First-principles data

Task: estimate the r2SCAN meta-GGA result for substitutional strontium on the silicon site in zinc-blende carborundum (q = +2, 2 unpaired spins).
Answer: distance from Sr to C (the 4 nearest C) 2.34 Å and stretching force constant between Sr and C (the 4 nearest C) 7.4 eV/Å²